Computed values

[HSE06 ΔSCF on r²SCAN+rVV10 geometries] β-Si3N4(0001) (6.0 NH2/nm², 6.0 NH/nm²), Zr atom (in Cl2H2NZr; bonded to N and 2 Cl, and to 4 N of the surface) of the adsorbed product of the step N-ZrCl3* + NH3 → N-ZrCl2(NH2)* + HCl (earlier: ZrCl4 binds at N-H and loses Cl as HCl), coverage 0.67 per nm² (remark: not checked against measurements; the product may have lower forms; less sure for a transition metal in a compound): Zr 3d5/2 binding energy shift relative to Zr bonded to 4 Cl in gas-phase ZrCl4 = -4.41 eV
[r²SCAN ΔSCF on r²SCAN+rVV10 geometries] hydroxylated monoclinic ZrO2(-111), with 4.5 bridging OH per nm², surface Zr atom (bonded to 6 O; 1.8 Å below the adsorbate-free surface's top heavy atom) beside reacted XeF2 (split into Xe (with no bond to the surface) and 2 × F (on Zr)), coverage 0.75 per nm² (remark: its lab check passed, but had no case like this; other products may be lower; less sure for a transition metal in a compound): Zr 3d5/2 relative binding energy (substrate line set to zero) = -0.01 eV, initial-state Zr 3d5/2 chemical shift referenced to the substrate signal = -0.20 eV, Zr 3d5/2 XPS shift due to final-state effects, measured from the substrate's own peak = 0.19 eV
[r²SCAN ΔSCF on r²SCAN+rVV10 geometries] amorphous Al2O3 bearing 7.2 OH groups per square nanometer, Zr atom (bonded to 4 Cl, and to 3 O of the surface) of intact adsorbed ZrCl4, coverage 0.90 per nm² (remark: not checked against measurements; one small patch, and a learned potential made the glass; the surface is metastable, as it has a lower form; a bond of the surface opens; less sure for a transition metal in a compound): Zr 3d5/2 binding energy shift relative to Zr bonded to 4 Cl in gas-phase ZrCl4 = -1.90 eV, Zr 3d5/2 initial-state shift vs. Zr bound to 4 Cl in ZrCl4(g) = -0.89 eV, screening term in ΔE_B(Zr 3d5/2) relative to Zr bound to 4 Cl in ZrCl4(g) = -1.01 eV
[PBEsol ΔSCF on r²SCAN+rVV10 geometries] bare Si(100), with buckled dimers (p(2×2)), Zr atom (in Cl2Zr; bonded to 2 Cl, and to 3 Si of the surface) of reacted ZrCl4 (split into Cl2Zr (on Si) and 2 × Cl (on Si)), coverage 0.85 per nm² (remark: not checked against measurements; other products may be lower; less sure, as electrons probably drifted into a level that the hole pulls down; less sure for a transition metal in a compound): Zr 3d5/2 binding energy shift relative to Zr bonded to 4 Cl in gas-phase ZrCl4 = -3.57 eV
[r²SCAN ΔSCF on r²SCAN+rVV10 geometries] hydroxylated m-HfO2(-111) slab with 2.3 singly coordinated and 2.3 bridge-bonded OH groups per nm² of surface, Zr atom (bonded to 4 N, and to 2 O of the surface) of intact adsorbed Zr(NMe2)4, coverage 0.76 per nm² (remark: not checked against measurements; at best metastable, as a reacted form is lower; less sure for a transition metal in a compound): core-level Zr 3d5/2 binding-energy shift (relative to Zr bonded to 4 N in gaseous Zr(NMe2)4) = 0.83 eV, initial-state part of the Zr 3d5/2 shift (relative to Zr bonded to 4 N in gaseous Zr(NMe2)4) = 1.87 eV, final-state (screening) part of the Zr 3d5/2 shift (relative to Zr bonded to 4 N in gaseous Zr(NMe2)4) = -1.04 eV
[PBEsol ΔSCF on r²SCAN+rVV10 geometries] clean Ir(111), Zr atom (bonded to 4 N, and to 2 Ir of the surface) of intact adsorbed Zr(NMe2)4, coverage 0.98 per nm² (remark: not checked against measurements; less sure for a transition metal in a compound): core-level Zr 3d5/2 binding-energy shift (relative to Zr bonded to 4 N in gaseous Zr(NMe2)4, after adding the adsorbate-free surface's work function) = 0.54 eV
[r²SCAN ΔSCF on r²SCAN+rVV10 geometries] gaseous (cyclopentadienyl)tris(dimethylamido)zirconium (ZrCp(NMe2)3), Zr atom (bonded to 3 N and 5 C), isolated molecule (remark: its lab check passed, but lacked some of these elements; less sure for a transition metal in a compound): Zr 3d5/2 binding energy shift relative to Zr bonded to 4 Cl in gas-phase ZrCl4 = -3.89 eV, Zr 3d5/2 initial-state shift vs. Zr bound to 4 Cl in ZrCl4(g) = -3.31 eV, screening term in ΔE_B(Zr 3d5/2) relative to Zr bound to 4 Cl in ZrCl4(g) = -0.58 eV
[PBEsol ΔSCF on r²SCAN+rVV10 geometries] clean (110) surface of RuAl, Zr atom (bonded to 4 N, and to Al of the surface) of intact adsorbed Zr(NMe2)4, coverage 1.00 per nm² (remark: not checked against measurements; less sure for a transition metal in a compound): core-level Zr 3d5/2 binding-energy shift (relative to Zr bonded to 4 N in gaseous Zr(NMe2)4, after adding the adsorbate-free surface's work function) = -0.33 eV
[r²SCAN ΔSCF on r²SCAN+rVV10 geometries] amorphous InGaZnO4 bearing 6.9 OH groups per square nanometer, Zr atom (bonded to 4 Cl, and to 2 O of the surface) of intact adsorbed ZrCl4, coverage 0.86 per nm² (remark: not checked against measurements; one small patch, and a learned potential made the glass; the surface is metastable, as it has a lower form; a bond of the surface opens; less sure for a transition metal in a compound): Zr 3d5/2 binding energy shift relative to Zr bonded to 4 Cl in gas-phase ZrCl4 = -2.86 eV, Zr 3d5/2 initial-state shift vs. Zr bound to 4 Cl in ZrCl4(g) = -1.65 eV, screening term in ΔE_B(Zr 3d5/2) relative to Zr bound to 4 Cl in ZrCl4(g) = -1.21 eV
[PBEsol ΔSCF on r²SCAN+rVV10 geometries] gaseous tetraethoxozirconium (Zr(OEt)4), Zr atom (bonded to 4 O), isolated molecule (remark: its lab check passed, but lacked some of these elements; less sure for a transition metal in a compound): Zr 3d5/2 binding energy shift relative to Zr bonded to 4 Cl in gas-phase ZrCl4 = -2.56 eV
[PBEsol ΔSCF on r²SCAN+rVV10 geometries] gaseous tetraisopropoxozirconium (Zr(OiPr)4), Zr atom (bonded to 4 O), isolated molecule (remark: its lab check passed, but lacked some of these elements; less sure for a transition metal in a compound): Zr 3d5/2 binding energy shift relative to Zr bonded to 4 Cl in gas-phase ZrCl4 = -2.69 eV
[PBEsol ΔSCF on r²SCAN+rVV10 geometries] α-quartz SiO2(0001) with 9.7 geminal silanols per nm², Zr atom (in C12H33N4Zr; bonded to 4 N, and to O of the surface) of reacted Zr(NEtMe)4 (turned into C12H33N4Zr (with H from the slab, on O)), coverage 0.70 per nm² (remark: not checked against measurements; other products may be lower; less sure for a transition metal in a compound): core-level Zr 3d5/2 binding-energy shift (relative to Zr bonded to 4 N in gaseous Zr(NEtMe)4) = 0.49 eV
[RPBE ΔSCF on r²SCAN+rVV10 geometries] gaseous tetrakis(diethylamido)zirconium (Zr(NEt2)4), Zr atom (bonded to 4 N), isolated molecule (remark: its lab check passed, but lacked some of these elements; less sure for a transition metal in a compound): Zr 3d5/2 binding energy shift relative to Zr bonded to 4 Cl in gas-phase ZrCl4 = -4.11 eV
[RPBE ΔSCF on r²SCAN+rVV10 geometries] clean Rh(111), Zr atom (bonded to 4 Cl, and to 4 Rh of the surface) of intact adsorbed ZrCl4, coverage 1.01 per nm² (remark: not checked against measurements; less sure for a transition metal in a compound): Zr 3d5/2 binding energy shift relative to Zr bonded to 4 Cl in gas-phase ZrCl4, with the work function of the adsorbate-free surface added = -3.84 eV
[PBEsol ΔSCF on r²SCAN+rVV10 geometries] Ru(0001), with a full layer of H in fcc hollows, Zr atom (bonded to 4 N, and to 3 Ru of the surface) of intact adsorbed Zr(NMe2)4, coverage 0.99 per nm² (remark: not checked against measurements; partly dissociated, with a bond stretched by over 18%; a bond of the surface opens; less sure for a transition metal in a compound): core-level Zr 3d5/2 binding-energy shift (relative to Zr bonded to 4 N in gaseous Zr(NMe2)4, after adding the adsorbate-free surface's work function) = 0.16 eV